DFT results

Task: estimate the GGA-PBEsol result for the band of the O-H stretch of OH bonded to Hf and Si (one mode per cell) at the reacting site after the step O-Hf(OMe)3* + H2O → O-Hf(OH)(OMe)2* + MeOH (earlier: Hf(OMe)4 monomer binds at O-H and loses OMe as MeOH) on α-cristobalite SiO2(101) with 4.9 single silanols per nm² (1.6 nm² cell) (remark: not checked against measurements; the product may have lower forms; rough, from few k-points).
Answer: IR intensity per cell summed over both in-plane directions 200 km/mol